PBEsol gives CdSeTeZn in R3m a crystal density of 5.693 g/cm3, a mean distance to the closest neighbouring atom of 2.585 Å, a cell parameter a of 4.270 Å, a c-axis lattice parameter of 21.30 Å and a mean distance between the cadmium site and the 4 closest atoms of 2.710 Å.
r2SCAN predicts that Cd2S3TeZn2 in Cm has a crystal density of 4.918 g/cm3, a mean distance to the closest neighbouring atom of 2.431 Å, a cell parameter a of 13.74 Å, a b lattice parameter of 4.072 Å, a c-axis lattice parameter of 7.113 Å and an angle between the a and c axes of the conventional cell of 100.6 °.